Simulation summary

When beta-Zn2V2O7 in C2/m, no. 12 is calculated with GGA-PBE, the average V-site bond length (4 nearest neighbors) is 1.730 Å.
We ran rev-vdW-DF2 on MnVS3 in C2/m and found that its average V-site bond length (4 nearest neighbors) is 2.210 Å.